Computed values

Compound	Space group	Method	net magnetization [μB per atom]
cubic CaNi3Sn4O12	Im-3, #204	r2SCAN	0.30